r²SCAN predicts that V3Mn15Fe3Si7 (R3) has a formation energy per atom of -0.30 eV per atom.

r²SCAN gives BeCo2O4 (Pnma) a formation energy per atom of -1.80 eV per atom.

r2SCAN+U predicts that AlMnF$_{5}$ (Cmcm) has a formation energy per atom of -3.47 eV per atom.

r2SCAN+rVV10 gives ZnSiAs$_{2}$ (Pmc2$_{1}$) a formation energy per atom of -0.23 eV per atom. In experiments on ZnSiAs2 (I-42d), the formation enthalpy is -92.9 kJ/mol, or -0.241 eV/atom.

HSE06 gives MnGe3O8 (Cmmm) a formation energy per atom of -1.68 eV per atom.

r²SCAN predicts that RuSrO$_{3}$ (Cmcm) has a formation energy per atom of -2.02 eV per atom.

r²SCAN gives gamma-MoBi$_{2}$O$_{6}$ a formation energy per atom of -1.75 eV per atom.

r2SCAN+U gives orthorhombic BaYCu11O8 (P2221) a formation energy per atom of -1.17 eV per atom.

r²SCAN predicts that Pb4Lu2O7 (Iba2) has a formation energy per atom of -2.21 eV per atom.

r2SCAN+rVV10 predicts that Ti(NH$_{3}$)$_{2}$(CH$_{4}$)F$_{4}$·H$_{2}$O (P1) has a formation energy per atom of -1.26 eV per atom.

r²SCAN predicts that half-Heusler MgPtSb (F-43m) has a formation energy per atom of -0.79 eV per atom.

r²SCAN predicts that CuGeP2 (Pmc21) has a formation energy per atom of -0.07 eV per atom.

r²SCAN gives W$_{8}$Cr$_{3}$Fe$_{3}$N$_{16}$ (R$\bar{3}$m) a formation energy per atom of -0.57 eV per atom.

r²SCAN predicts that Ti6Al2O (P-3m1) has a formation energy per atom of -0.93 eV per atom.

r2SCAN+rVV10 gives BeSrI$_{4}$ (I4$_{1}$/a) a formation energy per atom of -1.24 eV per atom.

r2SCAN+U+rVV10 gives Mg2TiCl6 (P-31m) a formation energy per atom of -2.06 eV per atom.

r2SCAN+rVV10 gives Y$_{3}$CaTe$_{4}$ (Pm$\bar{3}$m) a formation energy per atom of -1.63 eV per atom.

r²SCAN predicts that CaLiBr$_{3}$Cl$_{2}$ (Pnma) has a formation energy per atom of -1.62 eV per atom.

r2SCANh gives Al$_{2}$InAs$_{3}$ (Cmc2$_{1}$) a formation energy per atom of -0.57 eV per atom.

r2SCAN+U predicts that AmCuO$_{2}$ (P6$_{3}$/mmc) has a formation energy per atom of -2.26 eV per atom.

r2SCAN+rVV10 predicts that SnRb$_{4}$CsP$_{3}$ (P2$_{1}$/c) has a formation energy per atom of -0.48 eV per atom.

r²SCAN predicts that Ta$_{2}$YO$_{5}$N (Pc) has a formation energy per atom of -3.06 eV per atom.

r²SCAN predicts that Mo$_{8}$Ti (I4/mmm) has a formation energy per atom of -0.08 eV per atom.

r2SCAN+rVV10 predicts that Bi$_{12}$LaSr$_{15}$Br$_{4}$ (C222$_{1}$) has a formation energy per atom of -1.27 eV per atom.

r2SCAN+rVV10 predicts that In$_{2}$AgNaSe$_{4}$ (P2/m) has a formation energy per atom of -0.74 eV per atom.

r2SCAN+rVV10 gives BiScTe3 (Pnma) a formation energy per atom of -0.82 eV per atom.

HSE06 predicts that SnBa$_{2}$ (P6$_{3}$/mmc) has a formation energy per atom of -0.66 eV per atom.

r²SCAN gives Bi$_{2}$Al$_{9}$CaSb$_{7}$Te (R3m) a formation energy per atom of -0.36 eV per atom.

r2SCAN+rVV10 predicts that MgSnAs2 (P-4m2) has a formation energy per atom of -0.38 eV per atom.

r2SCAN+rVV10 gives MoO2F2 (Fmm2) a formation energy per atom of -2.45 eV per atom. Measurements on MoO2F2 (phase not stated) find a formation enthalpy of -1200 kJ/mol, or -2.487 eV/atom (298 K).

r²SCAN gives Cu$_{16}$Li$_{6}$Si$_{7}$ (Fm$\bar{3}$m) a formation energy per atom of -0.21 eV per atom.

r²SCAN gives ThBeB3 (P4/mbm) a formation energy per atom of -0.49 eV per atom.